When a surface Rh atom (bonded to 9 Rh, and to N and Zr of the adsorbate; 0.2 Å above the adsorbate-free surface's top heavy atom; one of 3 alike) beside intact adsorbed Zr(NMe2)4 on bare Rh(111) (coverage 1.01 per nm²) is calculated with PBEsol ΔSCF on r2SCAN+rVV10 geometries (remark: its lab check passed, but had no case like this), the binding energy Eb of the rhodium 3d5/2 level with respect to the Fermi energy after calibration to one experimental line is 307.14 eV and the Rh 3d5/2 chemical shift referenced to the substrate's own Rh 3d5/2 line is -0.08 eV.